[DFT-PBEsol] V2MoO8 [Cmm2], +1% uniaxial strain along [100] (remark: without LO-TO splitting): highest zone-center phonon frequency = 964 cm⁻¹
[hybrid DFT (HSE06)] orthorhombic intermetallic Ta3Co3Rh2 [Amm2]: volume = 13.8 Å³ per atom